First-principles data

1. CaB₂Se₄ (Cccm, orthorhombic): MACE-MPA-0 (machine-learned potential) formation energy from the elements -0.61 eV atom⁻¹
2. Ga2TeSe (P-3m1): BEEF-vdW formation energy from the elements -0.47 eV atom⁻¹
3. Fe₄C₂AsSe (P-6m2, hexagonal): PBEsol formation energy from the elements 0.07 eV atom⁻¹
4. Al₆Rh₂NiCo₂Ru (Pmm2, orthorhombic): BLYP (remark: doubtful: it includes the strain energy of another functional's geometry) formation energy from the elements -0.75 eV atom⁻¹
5. Pt2FeNi (Imm2): r2SCAN (remark: doubtful: it includes the strain energy of another functional's geometry) formation energy from the elements -0.16 eV atom⁻¹
6. Ga₅InSb₃As₃ (Pmm2, orthorhombic): PBEsol formation energy from the elements -0.16 eV atom⁻¹
7. ordered CoZnSn₀.₅Ge₀.₅ (Amm2, orthorhombic): PBEsol formation energy from the elements -0.10 eV atom⁻¹
8. Ca₆LiNa₂N₃Te₃ (C2/m, monoclinic): r2SCAN formation energy from the elements -1.21 eV atom⁻¹
9. Al₅PtCoTa (Pmm2, orthorhombic): MACE-MPA-0 (machine-learned potential) formation energy from the elements -0.46 eV atom⁻¹
10. Al₄CuNi₂ (R3m, rhombohedral): r2SCAN formation energy from the elements -0.18 eV atom⁻¹
11. BaSr2Hg4 (Immm): r2SCAN+SOC (remark: doubtful: it includes the strain energy of another functional's geometry) formation energy from the elements -0.64 eV atom⁻¹
12. Mo₂NbSe₄Te₂ (P3m1, trigonal): r2SCAN+rVV10 formation energy from the elements -0.65 eV atom⁻¹
13. Al₃Au₅ (Cmmm, orthorhombic): HSE06 formation energy from the elements -0.27 eV atom⁻¹
14. Pd2CdAuZn (Cmcm): PET-OMat-S (machine-learned potential) formation energy from the elements -0.41 eV atom⁻¹
15. Bi12TiO20 (I23): r2SCAN formation energy from the elements -1.52 eV atom⁻¹
16. ordered Ti₂AlSn₂.₅Ge₀.₅ (Cm, monoclinic): PBEsol formation energy from the elements -0.33 eV atom⁻¹